Calculations on CdZnS2 [P-4m2, #115] ((110) plane strained biaxially by -0.8%) with HSE06@PBE yield a calculated minimum direct band gap of 2.492 eV.

Calculations on WRh2 [I4/mmm, #139] with HSE12s yield a B_0 of 302 GPa.

Calculations on PbZrS3 [Pm-3m, #221] with TPSS yield a median of the energy distribution of optical transitions of 2.757 eV.

Measurements on PuRh2 (Fd-3m) find a formation enthalpy of -180 kJ/mol, or -0.62 eV/atom (298 K, Knudsen effusion mass spectrometry). With optB86b-vdW, we obtain for PuRh2 [Fd-3m, #227] (remark: doubtful: it includes the strain energy of another functional's geometry) an E_form of -0.62 eV per atom.